First-principles data

Calculations on Si substituting for In (site 2 of 3) in triclinic In3Al3P5As (P1, triclinic) (substituted fraction x = 1/6) with TM (remark: doubtful) yield a net spin moment of the cell of 0.222 μB and a largest spin moment on one atom of 0.030 μB. Calculations on orthorhombic Cd4SeTeS2 (Amm2, orthorhombic) with PET-OMAD-S (machine-learned potential) yield a bulk modulus of 52 GPa. With LDA, we obtain for LaYSeS (R3m) a density of states within about 0.2 eV of the Fermi level of 0.413 states/eV per atom and a mean Fermi velocity of 5.255 10⁵ m/s. Calculations on a nanosheet of InSbSe3 with HSE06 (remark: doubtful) yield an electron affinity of 4.4 eV.